Calculations on the complex formed by a niobium atom occupying a hafnium lattice site and a missing oxygen atom in m-hafnium(IV) oxide with PBE0 yield an E_b ((Nb_Hf-V_O)⁻³ formed from Nb_Hf⁻¹ + V_O⁻², energy cost of separating the pair) of 0.60 eV.